1. a-SiO₂ (4.1 OH/nm²), reaction O-H* + HfCp(NMe2)3 → O-Hf(C5H5)(NMe2)2* + HNMe2 (HfCp(NMe2)3 = (cyclopentadienyl)tris(dimethylamido)hafnium) at a full inhibitor layer of 1,2,4-triazole (bound by triazole + OH* → C2H2N3* + H2O; 3.4 per nm²), supercell area of 1.45 nm²: optB88-vdW//r2SCAN+rVV10 (remark: not checked against measurements; from a constrained structure, not a true saddle; one patch of a glass that a learned potential made; the slab has a lower form) transition-state energy relative to the separated reactants 0.58 eV, activation barrier from the adsorbed state 1.73 eV, transition-state destabilization by the inhibitor (positive if raised), inhibited minus uninhibited surface at their respective best sites 2.48 eV